Computed values

- tetragonal ordered AgIn0.5Al0.5Se2 [I-4]: r²SCAN+D4 theoretical lowest direct band-gap energy E_dir 1.072 eV
- monoclinic ordered Mg0.5Cd0.25Zn0.25O [Cm], +0.5% biaxial strain in the (001) plane: DFT-PBEsol (remark: without LO-TO splitting) highest Γ-point phonon frequency 552 cm^-1